r2SCAN meta-GGA run on low-density amorphous structure of InGaZnO4 at 4.75 grams per cubic centimetre, O atom (bonded to 1 In and 2 Ga; 3.19 Å from the defect) at an O vacancy holding one H (charge +1; as H on metal; the missing O was bonded to 1 Ga and 3 Zn; nearest metals Ga at 1.7 Å, Zn at 2.0 Å, Zn at 2.3 Å, Zn at 2.6 Å and Ga at 3.8 Å) (remark: not checked against measurements; a learned potential made the glass; without the cell's charged background, about 0.2 eV higher per unit of positive charge; with the core hole its sign may differ) finished: initial-state chemical shift of the O 1s binding energy from its mean in the defect-free film = -0.06 eV, initial-state contribution to the O 1s binding energy shift, referenced to the same atom with no defect present = 0.24 eV